We ran DFT-PBEsol on a (11-20) slab of Mg-Sc-Pt compound Mg2Sc2Pt3 (space group R-3m) (9.1 Å thick) and found that its work function φ is 3.79 eV.
When the (001) surface of Ag2Cu5 (space group I4/mmm) (11.9 Å film) is calculated with DFT-PBEsol, the work function φ is 4.44 eV.